Calculated properties

crystal	case	method	remark	log10 of the desorption rate constant in s⁻¹ (200 °C)	log10 of the desorption rate constant in s⁻¹ (300 °C)	log10 of the desorption rate constant in s⁻¹ (400 °C)
cyclo[CH(SiI3)CHCHCHCH] adsorbed on Ni/Si-terminated NiSi(010) (axes b < a < c)	-	detailed balance with unit sticking on rev-vdW-DF2	this method missed its lab check on binding energies	-6.5	-1.8	1.4
surface-bound CH4 on silicon-terminated NiSi2(111)	-	detailed balance with unit sticking on optB88-vdW//rev-vdW-DF2	the same calculation in rev-vdW-DF2 missed its lab check on binding energies	10.9	11.0	11.0
HiPr-amd adsorbed on Co/Si-terminated CoSi2(110)	HiPr-amd: N,N'-diisopropylacetamidine	detailed balance with unit sticking on r²SCAN+rVV10//rev-vdW-DF2	the same calculation in rev-vdW-DF2 missed its lab check on binding energies	-0.7	3.0	5.5
AlH3 adsorbed on the Mo (110) facet	-	detailed balance with unit sticking on rev-vdW-DF2	this method missed its lab check on binding energies; some starts fell apart, so it may be short-lived	-17.1	-11.3	-7.3
AlCp adsorbed on Al-terminated RuAl(100)	-	detailed balance with unit sticking on optB88-vdW//rev-vdW-DF2	the same calculation in rev-vdW-DF2 missed its lab check on binding energies	6.7	8.2	9.2
BH2OC(CH3)(CHC(CH3)(O)) surface species on Ru(0001)	-	detailed balance with unit sticking on r²SCAN+rVV10//rev-vdW-DF2	the same calculation in rev-vdW-DF2 missed its lab check on binding energies	-16.3	-10.0	-5.6
surface-bound AlH2Br on aluminum-terminated Al3Ti(110)	-	detailed balance with unit sticking on RPBE//rev-vdW-DF2	the same calculation in rev-vdW-DF2 missed its lab check on binding energies	2.5	5.0	6.8
surface-bound O2 on silicon-terminated Mo3Si(110)	-	detailed balance with unit sticking on r²SCAN+rVV10//rev-vdW-DF2	the same calculation in rev-vdW-DF2 missed its lab check on binding energies	-8.0	-3.8	-0.8
Al(CH3)Cl2 on Al/Rh-terminated RhAl(110)	-	detailed balance with unit sticking on RPBE//rev-vdW-DF2	the same calculation in rev-vdW-DF2 missed its lab check on binding energies; some starts fell apart, so it may be short-lived	9.4	10.7	11.5
Al(CH3)I2 adsorbed on the Cu (111) facet	-	detailed balance with unit sticking on rev-vdW-DF2	this method missed its lab check on binding energies	-6.0	-2.1	0.7
Al(Me-amd)(C2H5)2 adsorbed on Al-terminated θ-CuAl2(001)	Me-amd: N,N'-dimethylacetamidinate	detailed balance with unit sticking on r²SCAN+rVV10//rev-vdW-DF2	the same calculation in rev-vdW-DF2 missed its lab check on binding energies	1.1	4.8	7.3
adsorbed PtCl2(CO)2 on the Si-terminated (011) facet of PtSi (axes chosen so that b < a < c)	-	detailed balance with unit sticking on optB88-vdW//rev-vdW-DF2	the same calculation in rev-vdW-DF2 missed its lab check on binding energies; a pose with a barely broken bond is lower; some starts fell apart, so it may be short-lived	-1.7	1.5	3.8
MoOCl surface species on tetragonal MoSi2(110) with Mo and Si in the outermost layer	-	detailed balance with unit sticking on optB88-vdW//rev-vdW-DF2	the same calculation in rev-vdW-DF2 missed its lab check on binding energies	-37.5	-27.7	-20.9
AlH3 adsorbed on the Ir (111) facet	-	detailed balance with unit sticking on RPBE//rev-vdW-DF2	the same calculation in rev-vdW-DF2 missed its lab check on binding energies; a bond is so stretched that an adsorbate may be little more than its pieces	-21.3	-14.8	-10.2
surface-bound AlH2(CH3) on aluminum-terminated Al3Ta(110)	-	detailed balance with unit sticking on RPBE//rev-vdW-DF2	the same calculation in rev-vdW-DF2 missed its lab check on binding energies	0.4	3.4	5.5
C6H6 adsorbed on the Rh (111) facet	-	detailed balance with unit sticking on r²SCAN+rVV10//rev-vdW-DF2	the same calculation in rev-vdW-DF2 missed its lab check on binding energies; some starts fell apart, so it may be short-lived; the slab's lower magnetic state isn't used	-12.2	-7.1	-3.5
surface-bound CH3Br on silicon-terminated NbSi2(10-12)	-	detailed balance with unit sticking on r²SCAN+rVV10//rev-vdW-DF2	the same calculation in rev-vdW-DF2 missed its lab check on binding energies	9.9	10.8	11.3
NH3 adsorbate on the silicon-terminated (111) face of TiSi2 in the C54 structure	-	detailed balance with unit sticking on r²SCAN+rVV10//rev-vdW-DF2	the same calculation in rev-vdW-DF2 missed its lab check on binding energies	8.8	10.0	10.8
adsorbed SiBr2I2 on Si-terminated tetragonal WSi2(112)	-	detailed balance with unit sticking on rev-vdW-DF2	this method missed its lab check on binding energies; an adsorbate has partly split; a pose with a barely broken bond is lower; some starts fell apart, so it may be short-lived	3.9	6.1	7.5
AlH2(Me-amd) adsorbed on Al/Co-terminated CoAl(110)	Me-amd: N,N'-dimethylacetamidinate	detailed balance with unit sticking on rev-vdW-DF2	this method missed its lab check on binding energies	-21.3	-14.6	-9.9
CO2 adsorbed on Sc/Si-terminated ScSi(010) (axes c < a < b)	-	detailed balance with unit sticking on rev-vdW-DF2	this method missed its lab check on binding energies; the program warned about an electronic state	-7.9	-3.7	-0.7
CH3CH2NHCH3 adsorbed on the Ni (111) facet	-	detailed balance with unit sticking on optB88-vdW//rev-vdW-DF2	the same calculation in rev-vdW-DF2 missed its lab check on binding energies	4.5	6.7	8.2
N2 adsorbed on Al-terminated γ-TiAl(110)	-	detailed balance with unit sticking on rev-vdW-DF2	this method missed its lab check on binding energies	3.8	6.0	7.6
CH3CH(CH3)NC(CH3)NC(CH3)CH3 adsorbed on Ni-terminated δ-Ni2Si(100) (axes b < a < c)	-	detailed balance with unit sticking on optB88-vdW//rev-vdW-DF2	the same calculation in rev-vdW-DF2 missed its lab check on binding energies	-5.7	-1.2	1.9
SiH2Cl2 on Co/Si-terminated CoSi(100)	-	detailed balance with unit sticking on optB88-vdW//rev-vdW-DF2	the same calculation in rev-vdW-DF2 missed its lab check on binding energies; some starts fell apart, so it may be short-lived	0.4	3.2	5.2